First-principles data

GdYTi3N5 (space group R3m) by r²SCAN → formation enthalpy -1.79 eV/atom
V₅Si₃B (space group P6₃/mcm) by PBE → formation enthalpy -0.65 eV/atom